- CHF3 adsorbed at the fluorinated (0001) face of α-Al2O3, 15.3 bridging F per square nanometre, adsorbed without dissociation, 0.73/nm²: r²SCAN+rVV10 shortest nonbonded distance from adsorbate H to surface F 2.44 Å, largest change in C-F bond length on adsorption 0.004 Å, largest change in C-H bond length on adsorption -0.002 Å